Computed values

Task: estimate the r2SCAN ΔSCF on r2SCAN+rVV10 geometries result for a surface Hf atom (bonded to 6 O, and to N of the adsorbate; 3.0 Å below the adsorbate-free surface's top heavy atom) beside the adsorbed product of the step O-H* + ZrCp(NMe2)3 → O-Zr(C5H5)(NMe2)2* + HNMe2 on HfO2 (amorphous, 6.7 surface OH per nm²) (θ = 0.84 nm⁻²) (remark: its lab check passed, but had no case like this; one small patch, and a learned potential made the glass; its calibration, in a metal, may not carry over; the product may have lower forms; less sure for a transition metal in a compound).
Answer: Hf 4f7/2 core-level binding energy (CLBE, from the surface's pre-adsorption vacuum level, aligned to one measured peak) 20.91 eV

Q: What does r2SCAN give for fluorine substituting for oxygen in amorphous indium gallium zinc oxide (In:Ga:Zn = 2:3:1) (O site originally coordinated by two Ga at 1.84 and 1.85 Å and one In at 2.16 Å) (remark: a learned potential made the glass; not checked against measurements; one site in one model)?
A: The Fermi level, counted upwards from the conduction band minimum, at which the ion takes two electrons and parts into a neutral O vacancy and a distant ion (charge +1) is 0.55 eV.